DFT results

Compound  Symmetry  System  Method  Remark  Result
cubic trinickel silicide  Pm-3m, No. 221  solute Mg atoms, rich limits from the elemental reference phases or the onset of spontaneous vacancy formation, neglecting secondary compound phases  optB86b-vdW on r²SCAN geometries  the same calculation in r2SCAN missed its lab check; this route is in doubt  Ni-rich equilibrium activation enthalpy of diffusion via V_Ni, with its most stable site as the zero of energy 3.44 eV; equilibrium activation energy for diffusion by the Ni vacancy mechanism, relative to its most stable site (Si-rich limit) 1.82 eV
Ni2Al3  P-3m1  dissolved Li, rich limits set by the pure elements or spontaneous vacancies, ignoring other compounds  r2SCAN  this method missed its lab check; this route is in doubt  Ni-rich equilibrium activation enthalpy of diffusion via V_Ni, with its most stable site as the zero of energy 5.94 eV; equilibrium activation energy for diffusion by the Al vacancy mechanism, relative to its most stable site (Ni-rich limit) 2.98 eV; equilibrium activation energy for diffusion by the Ni vacancy mechanism, relative to its most stable site (Al-rich limit) 3.11 eV; Al-rich equilibrium activation enthalpy of diffusion via V_Al, with its most stable site as the zero of energy 5.47 eV
orthorhombic dinickel silicide  Pnma, No. 62  solute Ge atoms, rich limits from the elemental reference phases or the onset of spontaneous vacancy formation, neglecting secondary compound phases  optB86b-vdW on r²SCAN geometries  the same calculation in r2SCAN missed its lab check  Ni-rich equilibrium activation enthalpy of diffusion via V_Ni, with its most stable site as the zero of energy 5.33 eV; equilibrium activation energy for diffusion by the Ni vacancy mechanism, relative to its most stable site (Si-rich limit) 2.11 eV
cubic nickel monoaluminide  Pm-3m, No. 221  solute Ir atoms, rich limits from the elemental reference phases or the onset of spontaneous vacancy formation, neglecting secondary compound phases  PBEsol on r²SCAN geometries  the same calculation in r2SCAN missed its lab check  Ni-rich equilibrium activation enthalpy of diffusion via V_Ni, with its most stable site as the zero of energy 4.42 eV; equilibrium activation energy for diffusion by the Ni vacancy mechanism, relative to its most stable site (Al-rich limit) 3.30 eV